r2SCAN+D4 gives rocksalt strontium sulphide an ωTO(Γ) of 188 1/cm. Experimentally, it has a zone-centre TO phonon of 194 cm⁻¹ (NaCl type).
r2SCAN gives brucite (magnesium dihydroxide) (remark: the highest polar mode's) an ωTO(Γ) of 3839 1/cm.
r2SCANh predicts that scheelite-type CaMoO4 (I41/a) (remark: the highest polar mode's) has an ωTO(Γ) of 811 1/cm.
r2SCANh gives chalcopyrite-type zinc tin phosphide (remark: the highest polar mode's) an ωTO(Γ) of 363 1/cm.
LDA predicts that β-Bi₂Mo₂O₉ (remark: the highest polar mode's) has an ωTO(Γ) of 912 1/cm.
LDA predicts that delafossite copper indium oxide (R-3m) (remark: the highest polar mode's) has an ωTO(Γ) of 648 1/cm.
HSEsol gives matlockite-type bismuth oxide iodide (remark: the highest polar mode's) an ωTO(Γ) of 469 1/cm.
optB88-vdW gives perovskite potassium cobalt trifluoride (remark: the highest polar mode's) an ωTO(Γ) of 421 1/cm.
r2SCAN0 gives cubic lead(II) fluoride an ωTO(Γ) of 98.6 1/cm. In the lab, it shows a zone-centre TO phonon of 102 cm⁻¹ (fluorite, 298 K).
SCAN gives galena (PbS) (Fm-3m) an ωTO(Γ) of 31.7 1/cm. In experiments on it, the zone-centre TO phonon is 67 cm⁻¹ (NaCl type, 77 K).
vdW-DF-cx gives zincblende gallium(III) phosphide an ωTO(Γ) of 354 1/cm. Measurements on it find a zone-centre TO phonon of 366 cm⁻¹ (300 K, Raman).
AM05 predicts that rocksalt barium monoxide has an ωTO(Γ) of 62.2 1/cm. In experiments on it, the zone-centre TO phonon is 132 cm⁻¹ (cubic).